formula	case	method	remark	result
gas-phase reaction Cu(OAc) → Cu + OAc	-	ωB97M(2)//PBE0-D3(BJ)	not checked against measurements	ΔH_diss(298 K) of the bond 345.2 kJ mol⁻¹
gas-phase reaction TaEt5 → TaEt4 + Et	-	CCSD(T)//PBE0-D3(BJ)	-	ΔH_diss(298 K) of the bond 233.9 kJ mol⁻¹
gas-phase reaction Y(Me-amd)3 → Y(Me-amd)2 + Me-amd	Me-amd: N,N'-dimethylacetamidinato	r2SCAN-D4//PBE0-D3(BJ)	not checked against measurements	ΔH_diss(298 K) of the bond 446.5 kJ mol⁻¹
gas-phase reaction Zn(SiH3)Cl → ZnCl + SiH3	-	ωB97M(2)//PBE0-D3(BJ)	-	ΔH_diss(298 K) of the bond 302.5 kJ mol⁻¹
gas-phase reaction Si(OMe)3(StBu) → Si(OMe)3 + StBu	-	CCSD(T)//PBE0-D3(BJ)	not checked against measurements	ΔH_diss(298 K) of the bond 394.8 kJ mol⁻¹
gas-phase reaction CdBr → Cd + Br	-	CCSD(T)//PBE0-D3(BJ)	-	ΔH_diss(298 K) of the bond 133.0 kJ mol⁻¹
the gas-phase reaction HfCl3(OSiH3) → HfCl3 + OSiH3	-	ωB97M(2)//PBE0-D3(BJ)	not checked against measurements	ΔH_diss(298 K) of the bond 586.1 kJ mol⁻¹
the gas-phase reaction SnMe3(NHEt) → SnMe3 + NHEt	-	CCSD(T)//PBE0-D3(BJ)	not checked against measurements	ΔH_diss(298 K) of the bond 298.0 kJ mol⁻¹
the gas-phase reaction HfCl2(NH2)2 → HfCl2(NH2) + NH2	-	PBE0-D3(BJ)	not checked against measurements	ΔH_diss(298 K) of the bond 431.2 kJ mol⁻¹; entropy of reaction at 298 K and 1 bar 154 J/(mol K)
gas-phase reaction Si(OH)2 → Si(OH) + OH	-	r2SCAN-D4//PBE0-D3(BJ)	not checked against measurements	ΔH_diss(298 K) of the bond 510.4 kJ mol⁻¹
the gas-phase reaction Mn(iPr-amd)2 → Mn(iPr-amd) + iPr-amd	iPr-amd: N,N'-diisopropylacetamidinato	r2SCAN-D4//PBE0-D3(BJ)	not checked against measurements	ΔH_diss(298 K) of the bond 372.6 kJ mol⁻¹
gas-phase reaction Ga(iBu)Cl2 → GaCl2 + iBu	-	ωB97M-V//PBE0-D3(BJ)	not checked against measurements	ΔH_diss(298 K) of the bond 304.6 kJ mol⁻¹; reaction free energy at 298 K and 1 bar 247 kJ mol⁻¹; reaction free energy at 500 K and 1 bar 206 kJ mol⁻¹; reaction free energy at 700 K and 1 bar 166 kJ mol⁻¹
the gas-phase reaction Sb(vinyl)Cl2 → SbCl2 + vinyl	-	PBE0-D3(BJ)	not checked against measurements	ΔH_diss(298 K) of the bond 268.7 kJ mol⁻¹; entropy of reaction at 298 K and 1 bar 173 J/(mol K)
gas-phase reaction ZrCp2Et2 → ZrCp2Et + Et	-	ωB97M-V//PBE0-D3(BJ)	not checked against measurements	ΔH_diss(298 K) of the bond 224.0 kJ mol⁻¹; reaction free energy at 298 K and 1 bar 165 kJ mol⁻¹; reaction free energy at 500 K and 1 bar 124 kJ mol⁻¹; reaction free energy at 700 K and 1 bar 83 kJ mol⁻¹
the gas-phase reaction AgCl(vtms) → AgCl + SiMe3(vinyl)	vtms: vinyltrimethylsilane	ωB97M-V//PBE0-D3(BJ)	not checked against measurements	ΔH_diss(298 K) of the bond 118.4 kJ mol⁻¹; reaction free energy at 298 K and 1 bar 73 kJ mol⁻¹; reaction free energy at 500 K and 1 bar 40 kJ mol⁻¹; reaction free energy at 700 K and 1 bar 7 kJ mol⁻¹
gas-phase reaction AlMe2(iPr-amd) → AlMe2 + iPr-amd	iPr-amd: N,N'-diisopropylacetamidinato	CCSD(T)//PBE0-D3(BJ)	not checked against measurements	ΔH_diss(298 K) of the bond 511.0 kJ mol⁻¹
gas-phase reaction CoMe(CO)4 → CoMe(CO)3 + CO	-	PBE0-D3(BJ)	this method missed its lab check; a ground state's spin is unsure	ΔH_diss(298 K) of the bond 125.7 kJ mol⁻¹; entropy of reaction at 298 K and 1 bar 175 J/(mol K)
gas-phase reaction Pt(CO)3(py) → Pt(CO)2(py) + CO	py: pyridine	CCSD(T)//PBE0-D3(BJ)	not checked against measurements	ΔH_diss(298 K) of the bond 48.8 kJ mol⁻¹
gas-phase reaction Mg(tBu)2 → Mg(tBu) + tBu	-	PBE0-D3(BJ)	not checked against measurements	ΔH_diss(298 K) of the bond 165.5 kJ mol⁻¹; entropy of reaction at 298 K and 1 bar 184 J/(mol K)
gas-phase reaction SiCl3(OiPr) → SiCl2(OiPr) + Cl	-	PBE0-D3(BJ)	-	ΔH_diss(298 K) of the bond 457.9 kJ mol⁻¹; entropy of reaction at 298 K and 1 bar 149 J/(mol K)
the gas-phase reaction Sn(CH2Ph)Cl3 → SnCl3 + CH2Ph	-	ωB97M-V//PBE0-D3(BJ)	-	ΔH_diss(298 K) of the bond 233.2 kJ mol⁻¹; reaction free energy at 298 K and 1 bar 179 kJ mol⁻¹; reaction free energy at 500 K and 1 bar 140 kJ mol⁻¹; reaction free energy at 700 K and 1 bar 99 kJ mol⁻¹
gas-phase reaction Cu(mmp) → Cu + mmp	mmp: 1-methoxy-2-methyl-2-propoxo	r2SCAN-D4//PBE0-D3(BJ)	not checked against measurements	ΔH_diss(298 K) of the bond 264.9 kJ mol⁻¹
the gas-phase reaction YCp2(SiMe3) → YCp2 + SiMe3	-	PBE0-D3(BJ)	not checked against measurements	ΔH_diss(298 K) of the bond 239.3 kJ mol⁻¹; entropy of reaction at 298 K and 1 bar 168 J/(mol K)
gas-phase reaction WCl3(NMe2)3 → WCl3(NMe2)2 + NMe2	-	CCSD(T)//PBE0-D3(BJ)	not checked against measurements	ΔH_diss(298 K) of the bond 226.3 kJ mol⁻¹